| Formula | Symmetry | System | Functional | Remark | Result |
|---|---|---|---|---|---|
| non-crystalline InGaZnO$_4$ formed by cooling at 3 kelvin per picosecond | - | Ga atom (bonded to 4 O at 1.81 to 1.85 Å), quenched sample no. 1, free of defects | LAK on r2SCAN geometries | such values missed their lab check; a learned potential made the glass | quadrupole interaction constant C_Q of the ⁷¹Ga nucleus -9.3 MHz |
| MoO$_2$Br$_2$(g) + 3 CH$_3$OH(g) → Mo(s) + 3 HCHO(g) + 2 HBr(g) + 2 H$_2$O(g) | - | - | CCSD(T) with measured sublimation enthalpies | - | ΔH$_{rxn}$(298 K) 2.37 eV |
| Y$_2$CuGe$_6$ | Amm2 | structure optimized with r2SCAN, axes chosen so that c > a > b | r2SCAN+SOC + Boltzmann transport with a constant mean free path | not checked against measurements | transverse orbital magnetoresistance Δρ/ρ at Bλ = 100 T nm (averaged over three axes) 3.1 %; transverse orbital magnetoresistance Δρ/ρ at Bλ = 1000 T nm (averaged over three axes) 82 %; three-axis-averaged longitudinal orbital magnetoresistance at Bλ = 100 T·nm 1.1 %; three-axis-averaged longitudinal orbital magnetoresistance at Bλ = 1000 T·nm 16 % |
| gas-phase reaction SnH2Me2 → SnHMe2 + H | - | - | CCSD(T)//PBE0-D3(BJ) | - | bond-breaking enthalpy at 298 K 322.3 kJ/mol |
| amorphous HfO2 with 6.7 OH per nm² | - | reaction O-H* + HfCp(NMe2)3 → O-Hf(C5H5)(NMe2)2* + HNMe2 (HfCp(NMe2)3 = (cyclopentadienyl)tris(dimethylamido)hafnium) at a full inhibitor layer of hexafluoroacetylacetone (enol) (bound by Hhfac + OH* → C5HO2F6* + H2O; 2.5 per nm²), less one molecule per cell,, 1.19 nm² cell | r2SCAN+rVV10 | not checked against measurements; from a constrained structure, not a true saddle; one patch of a glass that a learned potential made; the reference layer relaxed to a lower form | E$_{TS}$ − E(separated reactants) -0.18 eV; E$_a$ from the adsorbed state 0.84 eV; ΔE‡ shift of the TS level by the inhibitor (inhibited − uninhibited, best site on each) 1.55 eV |
| hydrolysis of the Si–N bond in the silicon nitride cluster model Si(NH$_2$)(OH)$_2$-N(SiH$_3$)$_2$ by water in aqueous solution | - | extra explicit H2O: 3, medium: pure water, mechanism: associative | ωB97M-V/C-PCM//B3LYP-D4 | this method missed its lab check; in ωB97M-V/SMD it lies below a neighboring minimum, so is no barrier from that side | Gibbs energy ΔG of transition state 2 (transfer of hydrogen) relative to the infinitely separated reactants at 25 °C 57.7 kJ/mol; ΔG(isolated reactants → TS3) at 25 °C with Si-N bond breaking and H transfer in TS3 56.1 kJ/mol |
| amorphous SiO$_2$ with 4.1 OH per 100 Å² of surface | - | reaction [C2H2N3]* + Ru(EtCp)2 → EtCp* + [C2H2N3]Ru(EtCp) (Ru(EtCp)2 = bis(ethylcyclopentadienyl)ruthenium) at a full inhibitor layer of 1,2,4-triazole (bound by triazole + OH* → C2H2N3* + H2O; 3.4 per nm²), surface cell area 1.45 nm², p = 10 Pa | transition-state theory on rev-vdW-DF2//r2SCAN+rVV10 | not checked against measurements; a higher saddle may lie on the way; from a constrained structure, not a true saddle; one patch of a glass that a learned potential made; the by-product is still bonded; the slab has a lower form; with estimated vibrations | log10 of the rate constant of the reverse reaction in s⁻¹ at 250 °C 1.4 |
| wurtzite ZnO with Be on 8.33% of the cation sites | - | (0001) film at 0% biaxial strain, one quasi-random Zn44Be4O48 cell | r2SCAN+rVV10 | not checked against measurements | piezoelectrically stiffened longitudinal sound velocity along the c axis 6.69 km/s |
| gas-phase reaction Zr(NMe2)3(NEtMe) → Zr(NMe2)3 + NEtMe | - | - | r2SCAN-D4//PBE0-D3(BJ) | not checked against measurements | bond-breaking enthalpy at 298 K 341.5 kJ/mol |
| SiBr$_4$ + SiH$_2$Cl$_2$ → SiBr$_3$Cl + SiH$_2$BrCl (gas-phase ligand exchange) | - | - | ωB97X-D3(BJ) | - | length of the new silicon–chlorine bond in the first reaction product 2.02 Å; Mayer bond index for the Si-Cl bond formed in the first product 1.26; first product's Hirshfeld charge on silicon 0.28 e; newly formed Si–Br bond distance in product 2 2.20 Å; Si-Br Mayer BO (bond formed, product 2) 1.18; q(Si) (Hirshfeld, second product) 0.33 e |
| an isolated pair of neutral Te and Bi atoms | - | lowest electronic state found | scalar-relativistic r2SCAN | - | highest occupied molecular orbital (HOMO) energy at r = 1.5 Å -2.96 eV; highest occupied molecular orbital (HOMO) energy at r = 1.6 Å -3.11 eV; highest occupied molecular orbital (HOMO) energy at r = 1.8 Å -3.37 eV; highest occupied molecular orbital (HOMO) energy at r = 2 Å -3.66 eV; highest occupied molecular orbital (HOMO) energy at r = 2.2 Å -3.97 eV; highest occupied molecular orbital (HOMO) energy at r = 2.4 Å -4.28 eV |
| atomic O adsorbed on bare tetragonal SrTiO3(001), TiO2-ended | - | coverage of 0.83 nm⁻² | RPBE-D3//r2SCAN+rVV10 | not checked against measurements; the real surface's reconstruction is left out | binding energy to the surface (negative if bound) -2.50 eV; adsorption energy referenced to half a gas-phase O$_2$ molecule 0.40 eV |
| Zr silicate Zr-O scission by OH⁻ (Zr(OH)$_3$-OSi(OH)$_3$ cluster, aqueous phase) | - | microsolvated by 3 additional H2O, c(etchant) = 1 mol/L, bond hydrolysis | PBE0-D3(BJ)/SMD//B3LYP-D4 | this method missed its lab check; the metal has fewer neighbors than in many solids, so may react far more easily than its film; the metal may hold too few waters; ωB97M-V's barriers on metals are below measured ones; forms with a further bridge, which can be much lower, were left out | ΔG‡ at 25 °C (maximum rise in G from the reactants or any prior minimum) 39.0 kJ/mol; base-10 logarithm of the per-bond Eyring rate in s⁻¹ at 25 °C and an etchant concentration of 1 mol L⁻¹ 6.0 |
| greenockite (cadmium sulfide) | - | point defect Zn$_{\mathrm{Cd}}$ | DD-RSH-CAM | - | d$_{min}$(Zn–S), q = +2 2.26 Å; off-center displacement of Zn (charge state +2) 0.48 Å; d$_{min}$(Zn–S), q = 0 2.38 Å; off-center displacement of Zn (charge state 0) 0.01 Å |
| amorphous InGaO_x (In/Ga = 1/1) | - | O atom (bonded to 3 In and 1 Ga; to 2 In and 1 Ga without the defect; 3.09 Å from the defect) at an O vacancy holding two H (charge +2; as one H on metal and a hydroxyl; the missing O was bonded to 1 In and 2 Ga; nearest metals In at 2.0 Å, Ga at 2.2 Å, Ga at 2.2 Å, Ga at 3.2 Å and In at 3.3 Å) | r²SCAN | not checked against measurements; a learned potential made the glass; the structure isn't a minimum in HSE06; without the cell's charged background, about 0.2 eV higher per unit of positive charge; with the core hole its sign may differ | initial-state O 1s binding energy relative to the average for oxygen in the defect-free film 0.43 eV; defect-induced initial-state shift in the O 1s binding energy of the same atom 0.55 eV |
| alpha-silicon nitride | P31c | point defect Ar$_{\mathrm{i}}$ | r2SCAN with HSE06 band edges | the carriers may be the host's own; a lower state may be missing; a charge may not be stable; the host's gap may be too narrow | (0/2−) charge transition level above the VBM 5.67 eV; (0/2−) charge transition level below the CBM 0.46 eV |
| GaN(0001), with OH on three in four of the top Ga atoms and H2O on the rest | - | band of the torsion of OH bonded to Ga (mixed with the Ga-O stretch of OH bonded to Ga; torsion of OH2 bonded to Ga; the highest in wavenumber of 4 such; one mode per cell), 1.0 nm² cell | rev-vdW-DF2 | the slab has an unscreened polarization field | ν̃_harm 638 1/cm |
| amorphous InGaZnO_x (In/Ga/Zn molar ratio 5/1/3) | - | metal atom (of those within 4 Å) whose 1s level changes most at interstitial H (charge +1) | HSE06 ΔSCF on r2SCAN geometries | not checked against measurements; a learned potential made the glass; some sites include a lasting rearrangement of the glass | In 3d XPS BE shift variability between sites where the probed atom is In (1 SD, n = 8) 0.27 eV |
| the reaction Al(C2H5)* → Al* + C2H5* on Al-terminated Al3Ti(110) | - | - | r2SCAN+rVV10//rev-vdW-DF2 | this method puts whole depositions too far uphill | energy of reaction with all species adsorbed separately 0.59 eV |
| the gas-phase dissociation ZrF3 → ZrF2 + F | - | - | ωB97M-V//ωB97X-D3(BJ) | not checked against measurements; a ground state's spin is unsure | bond cleavage energy at 0 K 6.94 eV |
| one Bi atom on free-standing monolayer h-BN with a 21.8° tilt boundary of pentagons and heptagons, with B-B bonds | - | - | HSE06+rVV10 on r2SCAN+rVV10 geometries | the same calculation in r2SCAN+rVV10 missed its lab check | E$_{bind}$ at the most favourable binding site, free-atom reference, positive when bound 0.28 eV; transition-state energy for penetration relative to the free atom 7.55 eV; energy change from an adatom on the pristine sheet to the most stable site -0.10 eV; energy difference between the penetration transition state and an adatom on the pristine sheet, positive if the transition state is higher 7.73 eV |
| amorphous In-Ga-Zn oxide (In:Ga:Zn = 2:1:2) | - | In atom (bonded to 5 O; to 6 O without the defect; 2.54 Å from the defect) at an O vacancy (charge 0; the missing O was bonded to 3 In; nearest metals In at 1.8 Å, In at 1.9 Å, In at 2.5 Å, In at 3.2 Å and Zn at 3.5 Å) | r²SCAN | not checked against measurements; a learned potential made the glass; with the core hole its sign may differ | initial-state In 1s binding energy relative to the average for indium in the defect-free film 0.48 eV; defect-induced initial-state shift in the In 1s binding energy of the same atom 0.23 eV |
| the reaction CH3N(CH2)CH2CN(CH3)CH3* → CH3N(CH)CH2CN(CH3)CH3* + H* on Co(0001) | - | - | rev-vdW-DF2 | - | carbon-hydrogen distance in the activated complex (bond being broken) 1.61 Å; ν$_{imag}$ of the transition state (magnitude, slab frozen) 853 1/cm; Bader charge on the adsorbate in the transition state (net) -0.77 e; ZPE correction to E$_a$,fwd -0.11 eV |
| nickel monoaluminide (NiAl) | Pm$\bar{3}$m | point defect Mn$_{\mathrm{Al}}$, chemical potentials bounded by the elemental phases or spontaneous vacancy formation, competing compounds not considered | optB86b-vdW on r2SCAN geometries | not checked against measurements | defect formation energy of dissolved Mn, Ni-rich chemical potentials, bulk Mn reference -0.12 eV; defect formation energy of dissolved Mn, Al-rich chemical potentials, bulk Mn reference 0.94 eV |